Simulation summary

* MgB2GeO6 (R-3), +4.5% biaxial strain in the (11-20) plane: HSE calculated smallest direct gap 6.010 eV
* tetragonal AgAlSiS4 (I-4, tetragonal), +1% biaxial strain in the (001) plane, other dimensions held: GGA-PBEsol E_strain 1.114 meV atom⁻¹, mean biaxial stress (tension positive) 0.821 GPa
* monoclinic Cd2HgSeTe2 (Cm, monoclinic): GGA-PBEsol (remark: without LO-TO splitting) highest-frequency Γ mode without LO–TO splitting 176 cm⁻¹
* rhombohedral VRuCoSi3 (R3m, rhombohedral): rev-vdW-DF2 atomic volume 14.2 Å³/atom